Calculated properties

rev-vdW-DF2 predicts that the band of the bend of OH bonded to Si (mixed with the Si-O stretch of O bonded to Hf and Si; one mode per cell) at the reacting site after the step O-Hf(OMe)3* → O-HfH(OMe)2* + H2C=O (earlier: Hf(OMe)4 monomer binds at O-H and loses OMe as MeOH) on α-cristobalite SiO₂(101) slab bearing 4.9 single silanols (≡Si-OH) per square nanometer of surface (supercell cross-section 1.6 nm²) (remark: not checked against measurements; the product may have lower forms) has an IR intensity per cell from the dynamic dipole normal to the surface of 140 km/mol.
DFT-PBEsol predicts that the band of the antisymmetric deformation of CH3 bonded to Si (2 modes per cell) at the reacting site after the step SiH3CH3(g) → SiH2CH3* + H* (at two bonded surface atoms (bare Ge and bare Ge)) on Si(110) slab with H atoms on the remaining surface sites (supercell cross-section 1.3 nm²) (remark: not checked against measurements; the product may have lower forms) has an IR intensity per cell from the dynamic dipole normal to the surface of 1.3 km/mol.
DFT-PBEsol gives the band of the antisymmetric Si-C stretch of CH3 bonded to Si (one mode per cell) at the reacting site after the step O-H* + O-SiMe2(NMe2)* → (O)2SiMe2* + HNMe2 (earlier: SiMe2(NMe2)2 binds at O-H and loses NMe2 as HNMe2) on hydroxylated α-Al2O3(0001), with 15.3 bridging OH per nm² (1.4 nm² cell) (remark: not checked against measurements; the product may have lower forms) an IR intensity per cell from the dynamic dipole normal to the surface of 0.0 km/mol.
rev-vdW-DF2 gives the band of the skeletal bend at Ru bonded to six C and three Mo (one mode per cell) at the reacting site after the step Ru(dmbd)(CO)3 → Ru(dmbd)(CO)2* + CO* (dmbd = 2,3-dimethylbutadiene) on Mo(110) with no preadsorbed species (supercell cross-section 1.1 nm²) (remark: not checked against measurements; the product may have lower forms) an IR intensity per cell from the dynamic dipole normal to the surface of 0.1 km/mol.
DFT-PBEsol predicts that the band of the Al-O stretch of O bonded to Al, In and Zn (mixed with the Zn-O stretch of O bonded to Al, In and Zn; the higher in wavenumber of 2 such; one mode per cell) at the reacting site after the step O-H* + O-AlCl2* → (O)2AlCl* + HCl (earlier: AlCl3 monomer binds at O-H and loses Cl as HCl) on amorphous InGaZnO4 with 6.9 OH per nm² (1.2 nm² cell) (remark: not checked against measurements; one small patch, and a learned potential made the glass; other bonds also changed, which the equation doesn't show; the product may have lower forms) has an IR intensity per cell from the dynamic dipole normal to the surface of 45 km/mol.
r²SCAN+rVV10 predicts that the band of the rock of CH2 bonded to C and Zn (one mode per cell) at the reacting site after the step ZnEt2 → ZnEt* + Et* on Ru(0001) with no preadsorbed species (supercell cross-section 1.0 nm²) (remark: not checked against measurements; the product may have lower forms) has an IR intensity per cell from the dynamic dipole normal to the surface of 0.0 km/mol.
rev-vdW-DF2 predicts that the band of the symmetric Si-N stretch of NH bonded to two Si (mixed with the skeletal bend at Si bonded to C, N and two O; antisymmetric Si-O stretch of O bonded to C and Si; the higher in wavenumber of 2 such; one mode per cell) at the reacting site after the step N-H* + Si(nPr)(OMe)3 → N-Si(nPr)(OMe)2* + MeOH on (0001)-oriented β-Si₃N₄ with 6.0 NH₂ and 6.0 NH surface species per nm² (supercell cross-section 1.5 nm²) (remark: not checked against measurements; the product may have lower forms) has an IR intensity per cell from the dynamic dipole normal to the surface of 2.4 km/mol.
DFT-PBEsol predicts that the band of the antisymmetric Zn-F stretch of F bonded to three Zn (mixed with the skeletal bend at Zn bonded to four F and O; skeletal bend at Zn bonded to two F and two O; 10 modes per cell) on fluorinated wurtzite ZnO(10-10), with 11.9 F per nm² (supercell cross-section 1.3 nm²) (remark: not checked against measurements; less sure, as it couples to atoms that were held) has an IR intensity per cell from the dynamic dipole normal to the surface of 13 km/mol.
DFT-PBEsol gives the band of the symmetric N-C stretch of CH3 bonded to N (one mode per cell) at the reacting site after the step SiMe3(NMe2) → SiMe3* + NMe2* on clean monoclinic HfO₂(1̄11) surface (supercell cross-section 1.3 nm²) (remark: not checked against measurements; the product may have lower forms) an IR intensity per cell from the dynamic dipole normal to the surface of 16 km/mol.
DFT-PBEsol predicts that the band of the bend of NH bonded to three Ga (the lower in wavenumber of 2 such; one mode per cell) at the reacting site before the step N-H* + SiMe3(NMe2) → N-SiMe3* + HNMe2 on GaN(101̄0) surface with each top-layer Ga capped by one NH₂ and each top-layer N by one H (supercell cross-section 1.0 nm²) (remark: not checked against measurements; rough, from few k-points) has a sum of the two in-plane components of the infrared intensity per cell of 260 km/mol.
DFT-PBEsol predicts that the band of the Hf-N stretch of N bonded to two C and Hf (mixed with the rock of CH3 bonded to N; symmetric N-C stretch of CH3 bonded to N; 2 modes per cell) at the reacting site after the step S-H* + Hf(NMe2)4 → S-Hf(NMe2)3* + HNMe2 on Ge(100)-(2×1) surface made up of H–Ge–Ge–SH dimers with all SH groups on one side of the row (supercell cross-section 1.3 nm²) (remark: not checked against measurements; the product may have lower forms; rough, from few k-points) has a sum of the two in-plane components of the infrared intensity per cell of 48 km/mol.